Formula & Symmetry & Case & Method & Remark & Result & measured \\
\hline
wurtzite boron phosphide & - & under biaxial strain of +1.5% in the (10$\bar{1}$0) plane & PBEsol on HSE06 bands with spin–orbit coupling & doubtful & directionally averaged electron mobility at 300 K 1636 cm² V⁻¹ s⁻¹; 300 K electron mobility averaged within the strain plane 1890 cm² V⁻¹ s⁻¹; electron mobility μ$_e$ normal to the strain plane at 300 K 1129 cm² V⁻¹ s⁻¹; Tr(μ$_h$)/3 at T = 300 K 3736 cm² V⁻¹ s⁻¹; μ$_h$ (strain-plane average, 300 K) 2518 cm² V⁻¹ s⁻¹; hole mobility perpendicular to the strained plane at 300 K 6173 cm² V⁻¹ s⁻¹ & unstrained BP (sphalerite, low-temperature, F-43m): hole mobility = 70 cm²/(V s) (298 K); unstrained BP (zincblende, F-43m): electron mobility = 40 cm²/(V s) (300 K, approximate) \\
gallium(III) nitride (GaN) & - & +2.4% axial strain in the [11$\bar{2}$0] direction & PBEsol on HSE06 bands with spin–orbit coupling & - & directionally averaged electron mobility at 300 K 1751 cm² V⁻¹ s⁻¹; electron mobility along the stress direction at 300 K 1863 cm² V⁻¹ s⁻¹; μ$_n$ (⊥ stress, avg., 300 K) 1694 cm² V⁻¹ s⁻¹; Tr(μ$_h$)/3 at T = 300 K 97.52 cm² V⁻¹ s⁻¹; hole mobility parallel to the applied stress at 300 K 58.49 cm² V⁻¹ s⁻¹; mean hole mobility transverse to the applied stress at 300 K 117.0 cm² V⁻¹ s⁻¹ & unstrained GaN (hexagonal, P63mc): hole mobility = 10 cm²/(V s) (300 K); unstrained GaN (wurtzite, P63mc): electron mobility = 1200 cm²/(V s) \\
zinc-blende ZnS & - & - & PBEsol on HSE06 bands with spin–orbit coupling & - & directionally averaged electron mobility at 300 K 440.6 cm² V⁻¹ s⁻¹; electron mobility along the stress direction at 300 K 440.6 cm² V⁻¹ s⁻¹; μ$_n$ (⊥ stress, avg., 300 K) 440.6 cm² V⁻¹ s⁻¹; Tr(μ$_h$)/3 at T = 300 K 44.21 cm² V⁻¹ s⁻¹; hole mobility parallel to the applied stress at 300 K 44.21 cm² V⁻¹ s⁻¹; mean hole mobility transverse to the applied stress at 300 K 44.21 cm² V⁻¹ s⁻¹ & electron mobility = 165 cm²/(V s) (cubic, -43m, 300 K, undoped), hole mobility = 10 cm²/(V s) (β, zincblende) \\
Si4C3Ge & I-42m & +0.8% uniaxial strain along [001] & PBEsol on HSE06 bands with spin–orbit coupling & doubtful & directionally averaged electron mobility at 300 K 3213 cm² V⁻¹ s⁻¹; electron mobility along the stress direction at 300 K 4390 cm² V⁻¹ s⁻¹; μ$_n$ (⊥ stress, avg., 300 K) 2625 cm² V⁻¹ s⁻¹; Tr(μ$_h$)/3 at T = 300 K 197.5 cm² V⁻¹ s⁻¹; hole mobility parallel to the applied stress at 300 K 139.7 cm² V⁻¹ s⁻¹; mean hole mobility transverse to the applied stress at 300 K 226.5 cm² V⁻¹ s⁻¹ & - \\